Computed values

Mo1 Si6 W2, (001)-oriented film, thickness ≈ 10 Å, indexed as {100} in the underlying tetragonal cell, Ta substituted for the outermost W by LDA → N(E) within ~0.2 eV of EF 0.455 states/eV per atom
fluorite-type CoSi2 (111) surface, 15.3 Å thick film by WC → N(E) within ~0.2 eV of EF 0.467 states/eV per atom